Calculated properties

At the evGW0@r2SCAN level, SiGe (No. 44) (-1.6% isotropic strain within the (001) plane) shows a calculated direct band gap of 0.948 eV. According to HISS+SOC, Pb5CdSe6 (C2/m) has a calculated direct band gap of 0.794 eV. At the DFT-r2SCAN level, SrCdSn₂O₆ (R3, #146) shows a density ρ of 6.413 g cm⁻³, an average nearest-neighbor distance of 2.114 Å, a unit cell dimension a of 5.544 Å, a length of lattice vector c of 15.56 Å, an average bond length from Cd to its 6 closest atoms of 2.366 Å and an average bond length from Sr to its 6 closest atoms of 2.513 Å. At the r2SCAN+D3(BJ)+SOC level, Na$_{6}$K$_{3}$As$_{2}$P (No. 71) (+3% isotropic strain within the (010) plane) shows a calculated direct band gap of 1.006 eV. At the WC level, Ga$_{2}$AlMo$_{3}$Sb$_{3}$ (No. 42) (-1.6% isotropic strain within the (100) plane) shows a calculated E$_{g}$ of 0.0 eV. At the DFT-r2SCAN level, PtLaAs (No. 187) shows a unit cell dimension a of 4.365 Å, a length of lattice vector c of 4.105 Å, a density ρ of 10.02 g cm⁻³ and an average nearest-neighbor distance of 2.764 Å. At the DFT-PBEsol level, Zn$_{4}$HgTe$_{5}$ (No. 160) shows an elastic modulus C$_{13}$ of 29.48 GPa, an elastic modulus C$_{33}$ of 89.28 GPa, an elastic modulus C$_{44}$ of 18.77 GPa, a Poisson's ratio from the Hill-averaged bulk and shear moduli of 0.307, an aggregate compressional wave velocity V$_{P}$ of 3.492 km s⁻¹ and a shear sound speed (polycrystalline) of 1.842 km s⁻¹. According to optB88-vdW, Pt3Pd5 (R-3m) has a DOS within ~0.2 eV of E$_{F}$ of 2.104 states/eV per atom. According to DFT-HSE06, CuZr$_{4}$Hf (No. 123) has a volume of 21 Å^3/atom. According to DFT-r2SCAN, ScAl5N6 (P-4m2) has an electron effective mass of 0.57 m₀. According to DFT-PBEsol, Ag2SbAlS4 (I-4) has a harmonic average of the effective mass of holes over crystal directions of 0.676 m₀. According to SevenNet-0 (machine-learned potential), cuprite (cuprous oxide) has a formation energy of -0.4 eV atom⁻¹. As measured, it has a formation enthalpy of -166.7 kJ/mol (cubic, 298 K). According to DFT-PBEsol, CdTe (cadmium telluride) (+2% isotropic strain within the (110) plane) has an E$_{strained}$ − E$_{unstrained}$ of 5.618 meV per atom and an average of the two in-plane principal stresses (tension taken as positive) of 1.312 GPa. According to DFT-r2SCAN, CuPtW (No. 107) has a bulk resistivity at room temperature of 15 μΩ-cm. According to DFT-PBEsol, AsCrF$_{6}$ (No. 148) has a magnetic moment per atom of 0.4 μB/atom. At the DFT-PBEsol level, Fe$_{2}$LaGe$_{2}$ (No. 139) (uniaxial strain ε = -0.8% along [100]) (remark: without LO-TO splitting) shows a highest-frequency Γ mode without LO–TO splitting of 319 1/cm. At the DFT-PBEsol level, InYSe$_{3}$ (No. 11) (remark: doubtful) shows an average electronic part of the relative permittivity of 7.302 and an isotropically averaged refractive index n(λ → ∞) of 2.702. According to PBEsol+D3(BJ), HInSe$_{2}$ (No. 160) (remark: doubtful) has a volume of 22 Å^3/atom. According to DFT-r2SCAN, AlIn$_{3}$O$_{6}$ (No. 187) (uniaxial strain ε = +1.6% along [11$\bar{2}$0]) has a calculated E$_{g}$ of 1.7 eV. According to MACE-MPA-0 (machine-learned potential), Cs2CaCl2I2 (I4/mmm) (+1.5% uniaxial strain along [100]) has a volume of 43 Å^3/atom. At the r2SCAN+D3(BJ) level, IrTeBr (P3m1) (on the lattice of IrTeCl) shows a frequency of the lowest Γ-point optical mode (negative values denote imaginary frequencies) of 122.9 1/cm. At the HISS+SOC level, ZrCaTeO$_{6}$ (No. 149) shows a calculated E$_{g}$ of 5.5 eV. According to SevenNet-l3i5+D3(BJ) (machine-learned potential), monoclinic wolframite scandium niobate has a formation energy of -3.0 eV atom⁻¹. According to DFT-r2SCAN, Sn$_{3}$CaO$_{4}$ (No. 190) has an electron effective mass of 0.58 m₀.